## GeTaCSn (space group Pmm2)
MACE-MPA-0 (machine-learned potential) results
remark: doubtful: it relaxed to a cell whose proportions differ from the given one's by over 8%
wavenumber of the lowest-lying optical phonon at the Brillouin zone centre (negative if imaginary): 40.13 cm⁻¹

## ScCu<sub>2</sub>GaO<sub>4</sub> (space group P-3m1)
DFT (r2SCAN) results
wavenumber of the lowest-lying optical phonon at the Brillouin zone centre (negative if imaginary): 52.58 cm⁻¹

## ordered InSe<sub>0.5</sub>S<sub>0.5</sub> (space group R3m), -0.75% isotropic strain within the (0001) plane
PBE+D3(BJ) results
wavenumber of the lowest-lying optical phonon at the Brillouin zone centre (negative if imaginary): 42.25 cm⁻¹

## In<sub>2</sub>YAlN<sub>4</sub> (space group Pm)
PET-OMAD-S (machine-learned potential) results
wavenumber of the lowest-lying optical phonon at the Brillouin zone centre (negative if imaginary): 83.97 cm⁻¹

## Zr<sub>3</sub>Ag (space group Pm-3m)
DFT (r2SCAN) results
wavenumber of the lowest-lying optical phonon at the Brillouin zone centre (negative if imaginary): 102.3 cm⁻¹

## W<sub>2</sub>CoSi (space group F-43m)
DFT-PBE results
wavenumber of the lowest-lying optical phonon at the Brillouin zone centre (negative if imaginary): 158.4 cm⁻¹

## NaMgAs (space group P4/nmm), +0.75% axial strain in the [001] direction
DFT-PBE results
wavenumber of the lowest-lying optical phonon at the Brillouin zone centre (negative if imaginary): 82.95 cm⁻¹

## rock-salt InTe, biaxially strained by +1% in the (001) plane, cell otherwise fixed
DFT-PBE results
wavenumber of the lowest-lying optical phonon at the Brillouin zone centre (negative if imaginary): 66.97 cm⁻¹

## purple plague (AuAl<sub>2</sub>) (space group Fm-3m), +0.8% axial strain in the [001] direction
DFT-PBE results
wavenumber of the lowest-lying optical phonon at the Brillouin zone centre (negative if imaginary): 217.7 cm⁻¹

## tetragonal HfO<sub>2</sub>, under an applied pressure of 2.5 GPa
DFT-PBE results
wavenumber of the lowest-lying optical phonon at the Brillouin zone centre (negative if imaginary): 66.33 cm⁻¹
mean high-frequency relative permittivity: 5.037
experimental value: HfO2 (phase not stated) at ambient pressure: electronic permittivity = 4 (refractive index squared)

## Hf2Zr5N7 (space group C2/m)
PET-OMat-S (machine-learned potential) results
wavenumber of the lowest-lying optical phonon at the Brillouin zone centre (negative if imaginary): 101.8 cm⁻¹

## ZnSiN<sub>2</sub> (space group R3m), uniaxial strain ∥ [11-20]: -2.25%, transverse dimensions constant
PET-OMAD-S (machine-learned potential) results
wavenumber of the lowest-lying optical phonon at the Brillouin zone centre (negative if imaginary): 148.7 cm⁻¹

## TiNiCuCd (space group P4mm)
MACE-MPA-0 (machine-learned potential) results
wavenumber of the lowest-lying optical phonon at the Brillouin zone centre (negative if imaginary): 93.83 cm⁻¹

## Ga<sub>4</sub>Al<sub>3</sub>P<sub>3</sub>As<sub>4</sub> (space group R3m)
PET-MAD-S 1.6 (machine-learned potential) results
wavenumber of the lowest-lying optical phonon at the Brillouin zone centre (negative if imaginary): 38.14 cm⁻¹

## cotunnite-type BaH<sub>2</sub>, uniaxial strain ∥ [100]: +2.4%, transverse dimensions constant
DFT-PBEsol results
wavenumber of the lowest-lying optical phonon at the Brillouin zone centre (negative if imaginary): 61.38 cm⁻¹
mean high-frequency relative permittivity: 4.516
mean long-wavelength refractive index: 2.125

## L10 FeNi (space group P4/mmm), -1% axial strain in the [110] direction
DFT-PBEsol results
wavenumber of the lowest-lying optical phonon at the Brillouin zone centre (negative if imaginary): 210.3 cm⁻¹

## NaBiZr<sub>2</sub>O<sub>6</sub> (space group R3), -1% isotropic strain within the (10-10) plane
DFT-PBEsol results
wavenumber of the lowest-lying optical phonon at the Brillouin zone centre (negative if imaginary): 116.2 cm⁻¹
mean high-frequency relative permittivity: 5.313
mean long-wavelength refractive index: 2.305

## Sb<sub>2</sub>Te<sub>3</sub> (space group R-3m), -2% isotropic strain within the (0001) plane
PET-MAD-S 1.6+D3(BJ) (machine-learned potential) results
wavenumber of the lowest-lying optical phonon at the Brillouin zone centre (negative if imaginary): 53.69 cm⁻¹

## Sr<sub>2</sub>PbZrO<sub>6</sub> (space group Fm-3m)
DFT-PBEsol results
wavenumber of the lowest-lying optical phonon at the Brillouin zone centre (negative if imaginary): -188.3 cm⁻¹

## ordered Zr<sub>0.5</sub>Ti<sub>0.5</sub>H (space group Pm)
PET-MAD-S 1.6 (machine-learned potential) results
wavenumber of the lowest-lying optical phonon at the Brillouin zone centre (negative if imaginary): 106.9 cm⁻¹

## wurtzite ZnO (space group P6<sub>3</sub>mc), +3% isotropic strain within the (0001) plane
Tersoff (force field) results
wavenumber of the lowest-lying optical phonon at the Brillouin zone centre (negative if imaginary): 150.7 cm⁻¹

## CdZrNSb (space group P3m1)
PET-OMat-S (machine-learned potential) results
wavenumber of the lowest-lying optical phonon at the Brillouin zone centre (negative if imaginary): 50.11 cm⁻¹

## ordered CuGa<sub>0.5</sub>Al<sub>0.5</sub>O<sub>2</sub> (space group P-3m1)
DFT-PBEsol results
wavenumber of the lowest-lying optical phonon at the Brillouin zone centre (negative if imaginary): 60.94 cm⁻¹
mean high-frequency relative permittivity: 5.787
mean long-wavelength refractive index: 2.406
linear birefringence (e-ray index minus o-ray index): -0.319

## rock-salt HfC, [001]–[110] shear strain: +3.38%
DFT (LDA) results
wavenumber of the lowest-lying optical phonon at the Brillouin zone centre (negative if imaginary): 444.1 cm⁻¹

## NbTaC2 (space group R-3m)
vdW-DF-cx results
wavenumber of the lowest-lying optical phonon at the Brillouin zone centre (negative if imaginary): 104.8 cm⁻¹

## Co<sub>3</sub>Ir<sub>2</sub>Si<sub>10</sub> (space group R-3m)
DFT-PBEsol results
wavenumber of the lowest-lying optical phonon at the Brillouin zone centre (negative if imaginary): 48.84 cm⁻¹

## InLiO (space group P4/mmm), +0.5% isotropic strain within the (001) plane
MACE-MPA-0 (machine-learned potential) results
wavenumber of the lowest-lying optical phonon at the Brillouin zone centre (negative if imaginary): 82.29 cm⁻¹

## 1T-TiS2 (space group P-3m1)
r2SCAN+rVV10 results
remark: doubtful
wavenumber of the lowest-lying optical phonon at the Brillouin zone centre (negative if imaginary): 131.7 cm⁻¹

## B2 CoAl (space group Pm-3m), +1.5% axial strain in the [001] direction
DFT-PBEsol results
wavenumber of the lowest-lying optical phonon at the Brillouin zone centre (negative if imaginary): 337.1 cm⁻¹

## ordered Hf<sub>0.25</sub>Zr<sub>0.25</sub>Ti<sub>0.5</sub>S<sub>2</sub> (space group Cmm2)
DFT-PBE results
wavenumber of the lowest-lying optical phonon at the Brillouin zone centre (negative if imaginary): 45.68 cm⁻¹

## L12 NbRu<sub>3</sub>, -1.6% isotropic strain within the (001) plane
DFT-PBEsol results
wavenumber of the lowest-lying optical phonon at the Brillouin zone centre (negative if imaginary): 145.9 cm⁻¹

## SnMoS<sub>4</sub> (space group P-6m2)
rev-vdW-DF2 results
wavenumber of the lowest-lying optical phonon at the Brillouin zone centre (negative if imaginary): 28.60 cm⁻¹